First-principles data

r2SCAN+rVV10 run on CaTlTeI (space group R3m), neutral Ca vacancy, 28-atom cell (remark: doubtful: the moment doesn't fit the electron count, so bands are partly filled on this k-mesh) finished: net spin magnetisation per cell = 1.75 μB, largest atomic spin magnetic moment = 0.258 μB
hybrid DFT (HSE06) run on CoAgCl3, neutral vacancy on the chlorine sublattice (site 1 of 3) in a sheet, 20-atom cell (remark: not the ground state) finished: net spin magnetisation per cell = 11 μB, largest atomic spin magnetic moment = 2.517 μB
r2SCAN+D3(BJ) run on Cu2BeI4 (space group I-42m), neutral interstitial iodine, 35-atom cell finished: net spin magnetisation per cell = 1 μB, largest atomic spin magnetic moment = 0.185 μB
DFT-PBEsol run on CuCNS (space group P6_3mc), rhodium replacing copper, 5.56% Rh (remark: doubtful: the moment doesn't fit the electron count, so bands are partly filled on this k-mesh) finished: net spin magnetisation per cell = 1.25 μB, largest atomic spin magnetic moment = 0.524 μB
DFT (LDA) run on NiTi2O5 (space group Cmcm), neutral O vacancy (next to 1 Ni and 2 Ti), 48-atom cell finished: net spin magnetisation per cell = 10 μB, largest atomic spin magnetic moment = 1.415 μB
DFT (LDA) run on BiPbO2F (space group P2_1/m), neutral vacancy on the fluorine sublattice, 30-atom cell (remark: doubtful) finished: net spin magnetisation per cell = 0.215 μB, largest atomic spin magnetic moment = 0.014 μB
DFT-PBEsol run on spinel Cr2CdS4, phosphorus replacing sulfur, 6.25% P finished: net spin magnetisation per cell = 23 μB, largest atomic spin magnetic moment = 2.862 μB
DFT-PBEsol run on thortveitite-type Sc2Ge2O7 (space group C2/m), Re substituting for Ge, 1 in 6 finished: net spin magnetisation per cell = 1 μB
DFT (r2SCAN) run on Co4ZnMgS8 (space group F-43m), neutral copper interstitial, 28-atom cell (remark: doubtful) finished: net spin magnetisation per cell = 0.444 μB, largest atomic spin magnetic moment = 0.270 μB
DFT (r2SCAN) run on Pb4CdSTe4 (space group C2/m), neutral Pb vacancy (next to 6 Te), 30-atom cell (remark: doubtful: the moment doesn't fit the electron count, so bands are partly filled on this k-mesh) finished: net spin magnetisation per cell = 1.371 μB, largest atomic spin magnetic moment = 0.107 μB
DFT-PBEsol run on 1T-NbSe2 (space group P-3m1), V substituting for Nb, 1 in 9 (remark: doubtful) finished: net spin magnetisation per cell = 1.745 μB
DFT (r2SCAN) run on Al3B2N5 (space group R3m), neutral N vacancy (site 5 of 5), 40-atom cell finished: net spin magnetisation per cell = 1 μB, largest atomic spin magnetic moment = 0.064 μB
DFT-PBEsol run on H4MnAs3NS6 (space group R3), C substituting for N, 1 in 4 finished: net spin magnetisation per cell = 19 μB, largest atomic spin magnetic moment = 4.144 μB
DFT-PBEsol run on HfGeO4 (space group C2/c), indium replacing hafnium, 1 in 4 (remark: doubtful: it relaxed to a cell whose proportions differ from the given one's by over 8%) finished: net spin magnetisation per cell = 1 μB, largest atomic spin magnetic moment = 0.073 μB
r2SCAN+D3(BJ) run on Ga8Se3S5 (space group P1), chlorine replacing selenium (site 1 of 3), 1 in 6 (remark: doubtful: the moment doesn't fit the electron count, so bands are partly filled on this k-mesh) finished: net spin magnetisation per cell = 0.778 μB, largest atomic spin magnetic moment = 0.077 μB
AK13 run on BaCaMnTe3 (space group Cmcm), neutral Mn-on-Te antisite (6-fold site), 36-atom cell (remark: not the ground state) finished: net spin magnetisation per cell = 33.01 μB, largest atomic spin magnetic moment = 4.437 μB
DFT (LDA) run on LiBC4N4 (space group P-43m), zinc replacing boron, 1 in 4 finished: net spin magnetisation per cell = 0.999 μB, largest atomic spin magnetic moment = 0.137 μB
DFT (r2SCAN) run on InLaO3 (space group P6_3/mmc), strontium replacing lanthanum, 1 in 6 finished: net spin magnetisation per cell = 1 μB, largest atomic spin magnetic moment = 0.083 μB
MGGAC run on HgZnC4N4Se4 (space group P1), neutral N interstitial, 28-atom cell finished: net spin magnetisation per cell = 1 μB, largest atomic spin magnetic moment = 0.400 μB
PBEsol+U run on spinel Ni2GeO4, chlorine replacing oxygen, 1 in 32 finished: net spin magnetisation per cell = 31.01 μB, largest atomic spin magnetic moment = 1.793 μB
AM05 run on Mg2NaRbP2 (space group P4mm), neutral vacancy on the sodium sublattice, 24-atom cell (remark: doubtful: the moment doesn't fit the electron count, so bands are partly filled on this k-mesh) finished: net spin magnetisation per cell = 0.616 μB, largest atomic spin magnetic moment = 0.040 μB
DFT-PBEsol run on Ti2Mg2CaO7 (space group Imm2), neutral vacancy on the titanium sublattice, 24-atom cell finished: net spin magnetisation per cell = 4 μB, largest atomic spin magnetic moment = 0.874 μB
DFT (LDA) run on PtBr2I2 (space group Cmmm), selenium replacing iodine, 1 in 10 finished: net spin magnetisation per cell = 0.919 μB, largest atomic spin magnetic moment = 0.297 μB
DFT (r2SCAN) run on hexagonal TiBaO3, copper replacing titanium (site 1 of 2), 1 in 6 finished: net spin magnetisation per cell = 1.029 μB, largest atomic spin magnetic moment = 0.900 μB